- ordered Hf0.5Zr0.5O2 (P-1, No. 2), aluminum-for-hafnium substitution, chemically ordered alloy, elemental reservoirs (Δμi = 0 for all species): HSE06 (remark: a hybrid suits this metal reservoir poorly; not checked against measurements) formation energy (EF = Eg/2) 3.78 eV, stable charge state q at midgap EF -1 e, ΔEf(q = +1) with the Fermi energy at the VBM 3.99 eV, ΔEf(q = -1) with the Fermi energy at the VBM 6.50 eV
- ordered In0.75Al0.25As (P-43m, No. 215), tantalum-for-indium substitution, chemically ordered alloy, elemental reservoirs (Δμi = 0 for all species): HSE06 (remark: a hybrid suits this metal reservoir poorly; not checked against measurements) formation energy (EF = Eg/2) 1.63 eV, stable charge state q at midgap EF 1 e, ΔEf(q = +2) with the Fermi energy at the VBM 0.79 eV, ΔEf(q = +1) with the Fermi energy at the VBM 1.11 eV, ΔEf(q = 0) with the Fermi energy at the VBM 1.96 eV
- 3C-SiC, iridium-for-silicon substitution, using elemental reference phases for the atomic chemical potentials: r2SCAN with HSE06 band edges (remark: not checked against measurements) formation energy (EF = Eg/2) 3.83 eV, stable charge state q at midgap EF 1 e
- rhombohedral Bi2Te3, boron in an interstitial position, using elemental reference phases for the atomic chemical potentials: r2SCAN+rVV10 with HSE06 band edges (remark: a lower state may be missing; not checked against measurements) formation energy (EF = Eg/2) 2.25 eV, stable charge state q at midgap EF 3 e